Relaxed structures from a DFT study of As on N's site in Al7BN8 (Cm)

They can include metastable forms and reference structures, such as a clean host or a free molecule. Learned potentials proposed many of the starting structures, and made any amorphous part.

A periodic cell (Al105AsB15N119, charge +6), relaxed in r2SCAN:
240
Lattice="9.7746 -9.1373 5.2844 -9.7746 -9.1373 -5.2844 4.8652 -9.1373 -10.5552" pbc="T T T"
Al -5.003 -16.486 -13.278
Al 0.04 -22.863 -13.129
N -1.812 -19.643 -13.104
N -1.818 -16.937 -13.072
Al 0.034 -13.671 -13.138
B -1.861 -18.309 -12.375
N 0.826 -21.338 -12.292
N 0.658 -18.281 -12.306
N -4.229 -15.244 -12.257
Al -2.375 -15.219 -12.281
N 0.787 -15.197 -12.291
N -1.802 -18.337 -10.854
N 2.968 -21.327 -10.667
N 2.917 -15.208 -10.664
N -1.944 -12.181 -10.673
Al 0.132 -18.298 -10.565
Al -4.922 -15.21 -10.552
Al -0.05 -12.158 -10.564
N 3.132 -24.389 -10.52
Al 0.146 -21.375 -10.547
N 3.029 -18.269 -10.504
N -1.756 -15.206 -10.548
Al 0.135 -15.192 -10.54
Al 4.811 -15.203 -10.538
N 3.107 -12.153 -10.521
Al 4.875 -18.262 -10.428
Al -2.188 -16.818 -9.87
N -4.228 -16.802 -9.691
Al 2.422 -10.655 -9.686
N 5.494 -25.93 -9.608
Al 2.492 -22.894 -9.638
N 5.476 -22.82 -9.629
N 0.57 -19.813 -9.633
Al 2.47 -19.794 -9.62
N 5.442 -19.815 -9.618
N 0.553 -16.764 -9.648
Al 2.444 -16.758 -9.622
N 5.43 -16.698 -9.606
N -4.281 -13.762 -9.62
Al -2.404 -13.721 -9.634
N 0.559 -13.65 -9.62
N 5.458 -13.708 -9.629
Al 2.446 -13.647 -9.646
N 0.57 -10.671 -9.633
N 5.491 -10.61 -9.63
N -1.912 -17.042 -8.053
Al 4.765 -10.925 -8.021
Al 9.802 -19.794 -7.875
Al 0.008 -16.802 -7.873
Al 9.823 -16.74 -7.865
Al -3.741 -16.627 -7.856
Al 4.933 -13.746 -7.858
Al -4.859 -13.63 -7.868
Al -4.847 -10.651 -7.861
Al 0.066 -10.642 -7.852
N 3.033 -23 -7.774
Al 4.958 -22.815 -7.848
N 7.891 -22.72 -7.808
Al 0.08 -19.863 -7.85
N 7.886 -19.917 -7.81
Al 4.919 -19.785 -7.83
N 3.002 -19.687 -7.787
N 2.987 -16.889 -7.793
Al 4.9 -16.765 -7.821
N 7.902 -16.614 -7.781
N 7.901 -13.825 -7.809
Al 0.06 -13.709 -7.84
N 2.995 -13.586 -7.796
N -6.762 -10.787 -7.801
N 2.982 -10.726 -7.804
N -1.844 -10.501 -7.801
N 2.974 -7.501 -7.777
N -1.866 -13.757 -7.72
N 0.646 -21.358 -6.983
Al 2.485 -21.332 -6.964
N 5.686 -21.317 -6.995
B 7.307 -21.312 -6.99
N 10.391 -21.296 -6.994
N 0.77 -18.306 -7.023
B 2.421 -18.292 -6.987
N 5.51 -18.273 -6.987
Al 7.349 -18.273 -6.974
N 10.559 -18.269 -7.027
N 0.578 -15.266 -7.017
Al 2.439 -15.263 -6.982
N 5.683 -15.231 -6.997
B 7.317 -15.238 -6.972
N 10.414 -15.234 -6.994
B 2.393 -12.3 -6.97
N -4.245 -12.154 -6.992
N 0.806 -12.193 -6.99
N 5.547 -12.179 -7.023
Al 7.4 -12.193 -7.003
B -7.342 -12.135 -7.006
Al -2.413 -12.061 -6.95
N -4.074 -9.141 -7.023
B -2.449 -9.121 -7.014
Al 2.475 -9.126 -6.966
N -3.971 -15.071 -6.943
N 0.664 -9.139 -6.945
B -2.502 -14.697 -6.713
N 2.984 -12.236 -5.476
As 5.074 -9.132 -5.468
N 2.942 -18.283 -5.405
N 12.718 -18.263 -5.413
N 7.842 -15.24 -5.4
N -1.915 -15.117 -5.383
N -6.808 -12.167 -5.402
N -1.926 -9.128 -5.394
N 2.968 -6.091 -5.37
Al 0.113 -18.279 -5.259
Al 4.851 -18.277 -5.27
N 7.988 -18.275 -5.258
Al 9.85 -18.271 -5.266
Al 14.607 -18.264 -5.285
Al -0.003 -15.204 -5.272
N 3.107 -15.246 -5.269
Al 9.741 -15.245 -5.279
Al -4.907 -12.168 -5.279
Al 4.871 -12.227 -5.327
N 8.04 -12.241 -5.294
N -6.639 -9.132 -5.278
Al -4.758 -9.132 -5.275
Al -0.057 -9.139 -5.263
Al 0.054 -6.061 -5.264
N 3.126 -21.327 -5.244
Al 5 -21.317 -5.239
Al 4.988 -15.239 -5.247
Al 0.093 -12.175 -5.236
N -1.765 -12.145 -5.232
N 3.204 -9.118 -5.035
Al 7.552 -10.72 -4.455
N 5.621 -10.624 -4.507
N 0.586 -19.822 -4.36
Al 2.471 -19.829 -4.366
Al 7.355 -19.752 -4.359
Al -2.413 -16.767 -4.388
N 5.473 -16.778 -4.353
Al 7.355 -16.794 -4.359
N 0.567 -16.718 -4.372
Al 2.463 -16.735 -4.371
Al 12.197 -16.734 -4.397
Al 2.487 -13.783 -4.358
N 0.616 -13.711 -4.354
N 5.488 -13.654 -4.35
Al 7.384 -13.706 -4.36
Al 2.466 -10.799 -4.428
N -4.271 -10.68 -4.374
Al -2.4 -10.655 -4.355
Al -7.26 -10.61 -4.4
Al -7.251 -7.655 -4.387
N -4.285 -7.587 -4.372
Al -2.413 -7.575 -4.378
N 0.516 -7.624 -4.353
Al 2.325 -7.527 -4.366
Al 2.462 -4.509 -4.35
N 5.475 -19.774 -4.346
N 10.345 -16.738 -4.344
N 10.39 -13.764 -4.349
N -4.282 -13.659 -4.346
Al -2.407 -13.592 -4.279
N 0.637 -10.617 -4.331
N 0.595 -4.552 -4.344
Al 3.862 -9.084 -2.917
N 3.379 -10.862 -2.795
Al 5.306 -10.957 -2.665
N -1.871 -16.865 -2.554
Al 0.048 -16.758 -2.59
Al 4.928 -16.768 -2.581
Al 9.823 -16.774 -2.562
Al 4.931 -13.809 -2.577
Al 0.096 -13.677 -2.568
Al 9.845 -13.725 -2.578
N 7.87 -10.946 -2.563
Al -4.716 -10.686 -2.605
Al 0.061 -10.655 -2.553
Al -4.721 -7.594 -2.6
Al -0.025 -7.527 -2.573
Al 0.034 -4.55 -2.575
N 7.918 -16.897 -2.511
N 3.011 -16.64 -2.53
N 3.03 -13.893 -2.52
N 7.94 -13.653 -2.514
N -1.822 -13.56 -2.48
N -1.836 -10.767 -2.512
N 2.779 -7.741 -2.453
N -1.9 -7.461 -2.516
N -1.874 -4.679 -2.508
N 3.027 -4.426 -2.521
N 5.462 -9.166 -1.871
N 0.635 -18.263 -1.713
Al 2.475 -18.272 -1.714
B 2.446 -15.255 -1.737
N 5.53 -15.28 -1.71
Al 7.363 -15.274 -1.696
Al -2.383 -15.229 -1.698
N 0.815 -15.232 -1.746
N 10.586 -15.238 -1.709
B 12.173 -15.183 -1.695
N 5.779 -12.359 -1.682
B 7.384 -12.357 -1.69
B -2.411 -12.199 -1.693
Al 2.561 -12.229 -1.738
N 0.714 -12.144 -1.72
Al 7.457 -9.375 -1.715
Al -2.369 -9.125 -1.707
B -2.457 -6.051 -1.715
N 0.621 -6.054 -1.696
Al 2.453 -5.99 -1.668
Al -2.409 -3.025 -1.702
N 0.808 -3.023 -1.744
N 0.703 -9.061 -1.64
B 2.102 -8.703 -1.391
N 2.967 -15.232 -0.114
N 7.87 -12.203 -0.112
N 2.887 -9.052 -0.142
Al 0.145 -15.22 -0.005
Al 4.87 -15.231 0.001
N 7.981 -15.219 0.031
Al 0.005 -12.18 -0.003
N 3.128 -12.151 0.004
Al 4.998 -12.2 0.037
Al 9.761 -12.191 0.02
Al 4.831 -9.11 -0.037
N 7.981 -9.136 -0.006
N 3.109 -6.068 0.032
Al 0.119 -3.042 -0.011
Al 4.969 -6.059 0.063
Al 2.499 -13.665 0.897
N 5.475 -13.733 0.933
Al 7.353 -13.739 0.932
Al 2.445 -10.692 0.92
N 5.46 -10.603 0.865
Al 7.36 -10.636 0.917
N 5.477 -7.634 0.87
Al 2.477 -4.567 0.919
Al 2.438 -7.503 0.992
Al 9.82 -10.63 2.696
N 7.9 -10.523 2.748
B 7.317 -9.13 3.534

A periodic cell (Al105AsB15N119, charge +5, atomic moments summing to 0.5 μB), relaxed in r2SCAN with forces of up to 0.11 eV/Å left:
240
Lattice="9.7746 -9.1373 5.2844 -9.7746 -9.1373 -5.2844 4.8652 -9.1373 -10.5552" pbc="T T T"
Al -4.965 -16.706 -13.239
Al 0.041 -22.858 -13.127
N -1.8 -19.642 -13.11
N -1.808 -16.947 -13.081
Al 0.033 -13.687 -13.14
B -1.86 -18.311 -12.377
N 0.835 -21.338 -12.291
N 0.668 -18.284 -12.302
N -4.242 -15.338 -12.257
Al -2.389 -15.251 -12.28
N 0.794 -15.207 -12.291
N -1.801 -18.336 -10.846
N 2.977 -21.332 -10.67
N 2.929 -15.218 -10.672
N -1.942 -12.195 -10.677
Al 0.132 -18.299 -10.562
Al -0.046 -12.171 -10.569
N 3.13 -24.391 -10.533
Al 0.15 -21.374 -10.549
N 3.043 -18.275 -10.505
Al -4.923 -15.234 -10.539
N -1.761 -15.226 -10.544
Al 0.133 -15.206 -10.541
Al 4.823 -15.205 -10.54
N 3.105 -12.172 -10.537
Al 4.892 -18.266 -10.436
Al -2.212 -16.824 -9.842
Al 2.454 -13.66 -9.651
Al 2.427 -10.686 -9.683
N 5.493 -10.624 -9.658
N 5.503 -25.926 -9.638
Al 2.499 -22.901 -9.641
N 5.482 -22.83 -9.63
N 0.581 -19.815 -9.633
Al 2.482 -19.798 -9.622
N 5.45 -19.822 -9.623
N -4.274 -16.777 -9.565
N 0.567 -16.77 -9.645
Al 2.457 -16.763 -9.623
N 5.438 -16.703 -9.61
N -4.276 -13.766 -9.627
Al -2.401 -13.733 -9.632
N 0.562 -13.663 -9.628
N 5.468 -13.712 -9.637
N 0.569 -10.681 -9.645
N -1.89 -17.048 -8.034
Al 4.797 -10.726 -7.976
Al 9.804 -19.804 -7.876
Al 0.024 -16.805 -7.87
Al 9.827 -16.744 -7.867
Al 4.929 -13.693 -7.868
Al -4.848 -13.632 -7.871
Al -4.839 -10.654 -7.867
Al 0.077 -10.645 -7.858
N 3.035 -23.006 -7.784
Al 4.956 -22.891 -7.848
N 7.888 -22.745 -7.806
Al 0.096 -19.866 -7.848
N 7.887 -19.928 -7.813
Al 4.929 -19.805 -7.835
N 3.011 -19.693 -7.788
N 2.996 -16.892 -7.792
Al 4.91 -16.758 -7.827
Al -3.709 -16.613 -7.791
N 7.905 -16.616 -7.787
N 7.902 -13.815 -7.811
Al 0.074 -13.711 -7.841
N 3 -13.595 -7.812
N -6.754 -10.791 -7.807
N 2.947 -10.821 -7.804
N -1.838 -10.497 -7.81
N 2.962 -7.48 -7.789
N -1.854 -13.758 -7.718
N 0.656 -21.364 -6.984
N 5.686 -21.354 -7.006
Al 2.497 -21.345 -6.97
B 7.301 -21.338 -6.991
N 10.391 -21.31 -7.001
N 0.783 -18.309 -7.018
B 2.432 -18.295 -6.99
N 5.515 -18.279 -6.998
Al 7.354 -18.278 -6.984
N 10.564 -18.276 -7.032
N 0.59 -15.268 -7.017
Al 2.453 -15.253 -6.991
N 5.684 -15.21 -7.011
B 7.315 -15.228 -6.977
N 10.416 -15.234 -7.001
N -4.231 -12.152 -6.997
N 0.799 -12.193 -6.999
B 2.413 -12.237 -7.021
Al 7.388 -12.18 -7.009
B -7.336 -12.138 -7.007
Al -2.397 -12.058 -6.955
N 5.539 -12.118 -7.043
N -4.068 -9.141 -7.031
B -2.438 -9.122 -7.029
N 0.69 -9.145 -6.955
Al 2.519 -9.149 -6.993
N -3.954 -15.047 -6.915
B -2.488 -14.684 -6.698
N 2.993 -12.226 -5.476
As 5.143 -9.124 -5.461
N 2.951 -18.286 -5.407
N 12.723 -18.276 -5.404
N 7.845 -15.239 -5.407
N -1.898 -15.116 -5.373
N -6.794 -12.171 -5.406
N -1.911 -9.13 -5.401
N 2.969 -6.095 -5.373
Al 0.121 -18.282 -5.254
Al 4.858 -18.282 -5.28
N 7.992 -18.28 -5.268
Al 9.858 -18.278 -5.271
Al 0.012 -15.203 -5.272
N 3.114 -15.245 -5.274
Al 4.993 -15.234 -5.26
Al 9.747 -15.247 -5.284
Al -4.896 -12.165 -5.283
Al 4.878 -12.214 -5.34
N 8.045 -12.238 -5.3
N -6.629 -9.137 -5.287
Al -4.751 -9.136 -5.278
Al -0.038 -9.145 -5.276
Al 0.067 -6.067 -5.27
N 3.132 -21.333 -5.247
Al 5.006 -21.329 -5.246
Al 0.112 -12.176 -5.245
N -1.752 -12.145 -5.234
N 3.235 -9.12 -5.065
N 5.628 -10.644 -4.471
N 0.595 -19.827 -4.361
Al 2.479 -19.836 -4.37
N 5.481 -19.779 -4.356
Al 7.362 -19.759 -4.368
Al -2.402 -16.769 -4.384
N 5.479 -16.778 -4.365
Al 7.362 -16.797 -4.369
N 0.577 -16.72 -4.373
Al 2.472 -16.733 -4.377
N 10.348 -16.741 -4.355
Al 12.208 -16.733 -4.393
Al 2.499 -13.769 -4.373
N 10.394 -13.765 -4.354
N 0.627 -13.711 -4.355
N 5.495 -13.655 -4.364
Al 7.388 -13.704 -4.368
Al 2.487 -10.783 -4.431
N -4.256 -10.679 -4.376
Al -2.386 -10.654 -4.358
Al 7.55 -10.729 -4.443
Al -7.267 -10.613 -4.41
Al -7.254 -7.658 -4.401
N -4.272 -7.591 -4.376
Al -2.398 -7.581 -4.382
N 0.526 -7.631 -4.359
Al 2.336 -7.54 -4.385
Al 2.471 -4.521 -4.357
N -4.274 -13.653 -4.339
Al -2.397 -13.587 -4.277
N 0.651 -10.619 -4.336
N 0.602 -4.557 -4.345
Al 3.944 -9.025 -2.993
N 3.38 -10.815 -2.784
N -1.863 -16.869 -2.551
Al 0.057 -16.757 -2.59
Al 4.935 -16.769 -2.59
Al 9.84 -16.782 -2.569
Al 4.942 -13.81 -2.589
Al 0.11 -13.677 -2.569
Al 9.852 -13.73 -2.582
Al 5.282 -10.958 -2.643
N 7.897 -10.954 -2.558
Al -4.708 -10.688 -2.608
Al 0.076 -10.657 -2.56
Al -4.715 -7.601 -2.604
Al -0.008 -7.54 -2.576
Al 0.046 -4.558 -2.575
N 7.926 -16.903 -2.52
N 3.019 -16.638 -2.538
N 3.041 -13.882 -2.527
N 7.946 -13.654 -2.52
N -1.812 -13.557 -2.479
N -1.823 -10.766 -2.517
N 2.797 -7.753 -2.46
N -1.887 -7.47 -2.519
N -1.865 -4.69 -2.512
N 3.038 -4.435 -2.525
N 5.491 -9.173 -1.848
N 0.644 -18.267 -1.728
Al 2.484 -18.274 -1.722
B 2.454 -15.251 -1.742
N 5.54 -15.281 -1.718
Al 7.374 -15.279 -1.703
Al -2.381 -15.23 -1.704
N 0.824 -15.23 -1.747
N 10.584 -15.243 -1.718
B 12.182 -15.212 -1.727
N 5.788 -12.364 -1.681
B 7.396 -12.357 -1.695
B -2.4 -12.206 -1.69
Al 2.573 -12.212 -1.745
N 0.724 -12.145 -1.72
Al 7.47 -9.39 -1.709
Al -2.358 -9.13 -1.707
B -2.446 -6.061 -1.716
N 0.633 -6.065 -1.699
Al 2.468 -6.005 -1.675
Al -2.407 -3.039 -1.709
N 0.816 -3.032 -1.743
N 0.722 -9.071 -1.646
B 2.133 -8.726 -1.413
N 2.981 -15.233 -0.12
N 7.878 -12.208 -0.111
N 2.898 -9.058 -0.14
Al 0.142 -15.231 0.003
Al 4.88 -15.238 -0.006
N 7.991 -15.224 0.024
Al 0.015 -12.189 -0.002
N 3.136 -12.157 0.003
Al 5.006 -12.21 0.039
Al 9.77 -12.197 0.019
Al 4.838 -9.117 -0.037
N 7.991 -9.142 0.001
N 3.118 -6.071 0.031
Al 0.117 -3.042 -0.001
Al 4.976 -6.052 0.075
Al 2.501 -13.673 0.893
N 5.485 -13.744 0.933
Al 7.364 -13.747 0.93
Al 2.453 -10.695 0.915
N 5.467 -10.612 0.868
Al 7.366 -10.642 0.921
N 5.486 -7.636 0.87
Al 2.479 -4.567 0.914
Al 2.445 -7.51 0.983
Al 9.829 -10.64 2.698
N 7.906 -10.531 2.75
B 7.323 -9.141 3.538
Al 9.755 -9.133 5.262

A periodic cell (Al42AsB6N47, charge +5, net moment 1 μB), relaxed in HSE06 with forces of up to 0.12 eV/Å left:
96
Lattice="9.7657 0 0.0055 4.8829 -9.1373 0.0027 -0.0177 0 -10.5579" pbc="T T T"
Al 9.797 -9.127 -10.49
Al 4.962 -6.045 -10.531
N 5.478 -7.628 -9.719
Al 7.356 -7.628 -9.701
N 10.315 -7.564 -9.654
Al 2.495 -4.578 -9.661
Al 2.487 -1.494 -9.693
N 5.469 -1.532 -9.671
Al 7.318 -1.516 -9.702
N 10.361 -1.457 -9.733
Al 12.181 -7.511 -9.636
N 10.385 -4.573 -9.649
N 5.485 -4.527 -9.63
Al 7.36 -4.443 -9.613
Al 4.81 -7.578 -8
Al 9.686 -1.569 -8.026
Al 9.917 -7.591 -7.863
Al 4.937 -4.622 -7.863
Al 9.84 -4.524 -7.89
Al 5.072 -1.562 -7.883
N 3.102 -1.363 -7.862
N 7.956 -7.813 -7.838
N 12.72 -7.44 -7.798
N 3.023 -4.701 -7.81
N 7.917 -4.452 -7.812
N 7.834 -1.681 -7.831
N 10.432 -2.945 -7.071
B 3.011 -0.04 -7.139
Al 12.321 -9.135 -7.016
N 5.526 -6.208 -7.017
Al 7.374 -6.114 -7.031
N 10.581 -6.037 -7.025
B 12.186 -6.029 -7.02
N 5.71 -3.11 -7.023
B 7.316 -3.127 -7.028
Al 2.515 -3.028 -7.031
N 5.602 -0.005 -7.014
N 3.063 -0.067 -5.612
As 5.131 -9.129 -5.491
N 7.87 -3.102 -5.493
N 12.721 -6.078 -5.413
Al 9.76 -3.049 -5.367
Al 4.848 -6.11 -5.296
N 8.001 -6.094 -5.303
Al 9.869 -6.037 -5.302
N 3.162 -3.082 -5.317
Al 5.027 -3.102 -5.286
Al 4.968 -0.035 -5.316
N 12.995 -9.118 -5.109
Al 7.54 -7.692 -4.608
Al 2.631 -1.579 -4.468
Al 7.378 -1.642 -4.466
N 10.487 -1.48 -4.485
N 10.283 -7.626 -4.415
Al 12.105 -7.533 -4.42
N 5.513 -4.647 -4.371
Al 7.382 -4.628 -4.377
Al 2.494 -4.522 -4.384
N 10.361 -4.496 -4.372
N 5.52 -1.523 -4.375
N 5.465 -7.673 -4.322
Al 13.742 -8.996 -3.061
N 7.866 -7.911 -2.799
N 8.254 -1.636 -2.814
Al 10.147 -1.799 -2.659
Al 9.73 -7.626 -2.629
Al 9.849 -4.629 -2.589
Al 4.969 -4.508 -2.611
N 3.035 -1.803 -2.586
Al 4.972 -1.546 -2.596
N 12.557 -7.776 -2.506
Al 6.057 -7.47 -2.547
N 7.942 -4.672 -2.468
N 3.076 -4.487 -2.541
N 0.608 -0.023 -1.882
N 10.382 -6.148 -1.752
Al 2.562 -0.244 -1.751
N 10.495 -9.109 -1.696
Al 12.238 -6.061 -1.708
N 5.838 -5.912 -1.657
B 2.529 -3.171 -1.721
N 10.7 -3.195 -1.707
N 5.613 -3.008 -1.747
Al 7.458 -2.952 -1.747
B 11.911 -8.748 -1.478
B 7.296 -5.573 -1.446
N 12.663 -9.048 -0.183
N 3.024 -3.051 -0.156
Al 14.603 -9.104 -0.081
N 7.881 -5.984 -0.119
N 7.961 -9.127 -0.035
N 12.887 -6.078 0.002
Al 9.779 -6.049 -0.015
Al 9.912 -3.057 0
Al 4.912 -3.041 -0.025
N 8.038 -2.982 -0.007

A periodic cell (Al42AsB6N47, charge +3, net moment 1 μB), relaxed in HSE06:
96
Lattice="9.7657 0 0.0055 4.8829 -9.1373 0.0027 -0.0177 0 -10.5579" pbc="T T T"
N 12.912 -6.068 -10.535
N 8.012 -3.058 -10.539
N 3.097 -0.004 -10.511
Al 4.967 -0.008 -10.536
Al 7.334 -1.468 -9.917
N 10.37 -7.602 -9.65
Al 12.227 -7.565 -9.718
Al 2.47 -4.59 -9.652
N 5.459 -1.564 -9.662
N 10.297 -1.569 -9.731
Al 2.399 -1.481 -9.693
N 5.509 -7.641 -9.647
Al 7.407 -7.638 -9.627
N 10.343 -4.617 -9.624
N 5.477 -4.536 -9.606
Al 7.349 -4.528 -9.634
Al 9.406 -1.956 -8.141
N 7.716 -1.329 -8.084
Al 4.803 -7.311 -8.011
Al 9.96 -7.631 -7.862
Al 4.91 -4.543 -7.851
Al 5.831 -1.591 -7.871
N 12.751 -7.351 -7.821
Al 9.848 -4.675 -7.846
N 3.011 -4.612 -7.798
N 8.058 -7.701 -7.745
N 7.909 -4.476 -7.726
N 2.565 -1.097 -7.656
As 0.892 -0.295 -7.203
Al 12.334 -8.975 -6.992
N 5.55 -6.058 -6.985
N 10.618 -6.112 -6.974
B 12.207 -6.032 -6.962
N 10.318 -3.119 -7.034
Al 2.391 -3.014 -6.967
N 5.581 -0.018 -6.968
B 7.873 -8.965 -6.887
Al 7.389 -6.142 -6.927
N 5.786 -3.174 -6.913
B 7.25 -3.507 -6.726
N 8 -9.077 -5.36
N 12.76 -6.068 -5.41
N 7.86 -3.127 -5.387
Al 4.884 -6.084 -5.26
Al 9.762 -3.078 -5.279
N 3.111 -3.013 -5.289
N 12.881 -9.132 -5.249
N 8.02 -6.093 -5.221
Al 9.899 -6.095 -5.23
Al 4.974 -3.054 -5.209
Al 5 0.001 -5.223
Al 4.905 -9.12 -4.947
Al 2.502 -4.518 -4.364
N 10.394 -4.546 -4.363
N 10.405 -1.574 -4.355
Al 2.538 -1.533 -4.354
Al 7.364 -1.526 -4.361
N 5.535 -7.56 -4.318
Al 7.426 -7.565 -4.304
N 10.405 -7.621 -4.327
Al 12.258 -7.599 -4.347
Al 7.363 -4.655 -4.28
N 5.487 -4.597 -4.333
N 5.509 -1.525 -4.339
Al 9.858 -7.6 -2.552
Al 9.858 -4.604 -2.592
Al 4.956 -4.546 -2.559
Al 4.974 -1.533 -2.555
N 12.825 -7.719 -2.541
Al 4.976 -7.593 -2.533
N 7.942 -7.475 -2.475
N 7.94 -4.724 -2.485
N 3.049 -4.414 -2.522
N 3.052 -1.645 -2.517
Al 9.854 -1.539 -2.548
N 7.942 -1.414 -2.546
B 12.233 -9.08 -1.757
N 10.618 -3.072 -1.779
Al 7.396 -9.133 -1.697
N 10.602 -9.132 -1.731
N 5.737 -6.073 -1.724
B 7.358 -6.093 -1.696
N 10.448 -6.089 -1.701
Al 12.281 -6.067 -1.706
Al 7.39 -3.071 -1.718
B 2.463 -3.048 -1.749
N 5.553 -3.046 -1.695
N 0.676 0 -1.738
N 12.762 -9.066 -0.241
N 7.865 -6.088 -0.085
Al 9.91 -3.121 -0.068
N 2.958 -3.038 -0.11
Al 5.039 -6.058 -0.003
Al 9.759 -6.103 -0.006
Al 4.85 -3.054 0.003
Al 9.762 -0.005 -0.03

A periodic cell (Al42AsB6N47, charge +1, net moment 1 μB), relaxed in HSE06:
96
Lattice="9.7657 0 0.0055 4.8829 -9.1373 0.0027 -0.0177 0 -10.5579" pbc="T T T"
Al 5.02 -6.062 -10.549
N 12.909 -6.094 -10.533
N 8.021 -3.063 -10.546
N 3.106 -0.006 -10.525
Al 4.983 -0.006 -10.548
Al 9.751 -0.016 -10.529
N 10.36 -7.595 -9.664
Al 12.213 -7.585 -9.696
N 5.481 -1.553 -9.671
Al 7.332 -1.571 -9.704
N 10.376 -1.561 -9.691
N 5.489 -7.625 -9.611
Al 7.397 -7.646 -9.623
Al 2.489 -4.607 -9.649
N 10.371 -4.618 -9.636
N 5.488 -4.531 -9.624
Al 7.372 -4.541 -9.643
Al 2.507 -1.512 -9.639
Al 4.72 -7.258 -7.968
Al 9.637 -1.85 -8.029
Al 9.937 -7.622 -7.862
Al 9.834 -4.627 -7.858
Al 5.057 -1.519 -7.869
N 8.043 -7.733 -7.797
N 12.679 -7.434 -7.82
N 3.035 -4.691 -7.803
Al 4.952 -4.501 -7.849
N 7.919 -4.456 -7.801
N 7.808 -1.72 -7.835
N 3.174 -1.415 -7.808
As 0.815 -0.022 -7.079
Al 7.39 -6.106 -6.985
N 10.59 -6.09 -6.983
B 12.174 -6.062 -6.979
N 5.542 -6.001 -6.983
B 7.301 -3.069 -6.993
N 10.427 -3.12 -7.006
Al 2.509 -3.033 -6.995
N 5.712 -3.041 -6.982
B 2.815 -0.01 -7.018
N 5.596 -0.002 -6.989
Al 7.435 -0.012 -6.985
N 7.973 -9.135 -5.393
N 12.741 -6.085 -5.4
N 7.861 -3.043 -5.406
Al 9.848 -9.134 -5.254
Al 4.876 -6.074 -5.263
N 7.997 -6.093 -5.255
N 3.115 -3.037 -5.261
Al 9.758 -3.036 -5.288
N 12.793 -9.129 -5.195
Al 9.87 -6.08 -5.245
Al 4.991 -3.044 -5.244
Al 14.581 -9.082 -4.92
Al 7.398 -7.589 -4.358
N 5.491 -4.583 -4.35
Al 7.37 -4.601 -4.367
Al 2.484 -4.525 -4.369
N 10.37 -4.531 -4.363
Al 2.52 -1.536 -4.37
N 10.362 -7.61 -4.333
Al 12.214 -7.601 -4.331
N 5.501 -7.54 -4.279
N 5.486 -1.515 -4.335
Al 7.342 -1.526 -4.337
N 10.383 -1.534 -4.335
Al 9.834 -7.602 -2.56
Al 9.838 -4.593 -2.593
Al 4.959 -4.548 -2.58
Al 4.952 -1.536 -2.565
N 12.808 -7.741 -2.503
Al 4.961 -7.592 -2.507
N 7.92 -7.487 -2.504
N 7.923 -4.709 -2.52
N 3.043 -4.435 -2.525
N 3.034 -1.652 -2.515
Al 9.85 -1.529 -2.533
N 7.932 -1.398 -2.51
N 10.609 -3.07 -1.761
N 5.541 -9.133 -1.695
N 5.726 -6.067 -1.719
B 7.348 -6.091 -1.717
N 10.433 -6.089 -1.713
Al 12.27 -6.079 -1.699
B 2.465 -3.054 -1.734
Al 7.388 -3.061 -1.708
N 5.551 -3.046 -1.715
Al 2.499 -0.001 -1.695
N 5.716 0 -1.737
B 7.341 0 -1.721
N 7.861 -6.097 -0.119
N 2.983 -3.06 -0.133
N 7.873 -0.005 -0.124
Al 9.756 -6.098 -0.009
Al 4.875 -3.052 -0.011
Al 9.919 -3.1 -0.031

A periodic cell (Al42AsB6N47, charge -1, net moment 1 μB), relaxed in HSE06 with forces of up to 0.35 eV/Å left:
96
Lattice="9.7657 0 0.0055 4.8829 -9.1373 0.0027 -0.0177 0 -10.5579" pbc="T T T"
N 7.979 -9.133 -10.51
N 8.004 -3.068 -10.535
Al -0.012 0.001 -10.525
Al 4.973 -0.009 -10.542
N 5.487 -7.571 -9.694
N 10.366 -7.596 -9.678
Al 12.225 -7.571 -9.727
Al 2.486 -4.595 -9.683
N 5.478 -1.551 -9.659
Al 7.334 -1.576 -9.674
N 10.364 -1.559 -9.68
Al 7.377 -7.632 -9.622
N 10.367 -4.615 -9.64
N 5.486 -4.523 -9.635
Al 7.367 -4.549 -9.64
Al 2.489 -1.493 -9.613
Al 4.77 -7.317 -8.005
Al 9.659 -1.805 -7.986
Al 9.937 -7.626 -7.874
N 12.692 -7.419 -7.872
Al 9.83 -4.626 -7.863
Al 4.942 -4.513 -7.859
Al 5.05 -1.513 -7.856
N 8.049 -7.727 -7.799
N 3.031 -4.667 -7.849
N 7.916 -4.461 -7.8
N 7.813 -1.726 -7.815
N 3.165 -1.411 -7.79
N 10.498 -9.134 -6.988
Al 12.352 -9.119 -6.967
Al 7.382 -6.113 -6.985
N 10.58 -6.096 -7.008
B 12.189 -6.072 -7.033
N 5.539 -6.003 -6.999
B 7.303 -3.061 -6.987
N 10.423 -3.133 -7.002
Al 2.504 -3.043 -6.987
N 5.705 -3.043 -6.984
As 0.772 -0.004 -7.027
B 2.778 -0.005 -6.996
N 12.734 -6.089 -5.529
N 7.867 -3.044 -5.402
N 3.115 -0.005 -5.382
Al 4.856 -6.105 -5.268
N 8.002 -6.102 -5.254
Al 9.888 -6.09 -5.252
Al 9.775 -3.04 -5.273
Al 9.874 -9.132 -5.248
N 12.787 -9.112 -5.162
N 3.108 -3.061 -5.248
Al 4.983 -3.052 -5.244
Al 9.727 0 -4.944
Al 7.392 -7.603 -4.356
N 5.493 -4.591 -4.366
Al 7.371 -4.606 -4.368
N 10.381 -4.547 -4.364
Al 2.507 -1.549 -4.358
N 5.501 -7.566 -4.27
N 10.384 -7.609 -4.331
Al 12.264 -7.54 -4.286
Al 2.516 -4.6 -4.337
N 10.376 -1.579 -4.266
N 5.49 -1.527 -4.332
Al 7.35 -1.515 -4.323
Al 9.852 -7.608 -2.563
Al 4.918 -4.564 -2.6
Al 9.858 -4.587 -2.593
Al 4.942 -1.544 -2.564
Al 4.92 -7.586 -2.516
N 7.93 -7.479 -2.501
N 7.934 -4.711 -2.522
N 3.018 -4.304 -2.466
N 3.032 -1.611 -2.506
Al 9.837 -1.533 -2.503
N 7.921 -1.437 -2.489
N 12.781 -7.872 -2.426
Al 12.3 -6.078 -1.81
N 5.534 -9.127 -1.687
Al 7.372 -9.117 -1.687
N 5.738 -6.058 -1.739
B 7.351 -6.086 -1.727
N 10.444 -6.09 -1.725
N 5.54 -3.06 -1.718
Al 7.376 -3.081 -1.702
N 10.593 -3.062 -1.727
B 2.463 -3.018 -1.713
N 5.695 -0.024 -1.724
B 7.343 -0.034 -1.698
N 7.878 -6.089 -0.122
N 2.982 -3.02 -0.107
N 7.872 -0.03 -0.091
Al 9.772 -6.097 -0.022
N 12.911 -6.074 -0.035
Al 5.02 -6.04 -0.027
Al 9.9 -3.091 -0.012
Al 4.87 -3.043 -0.011
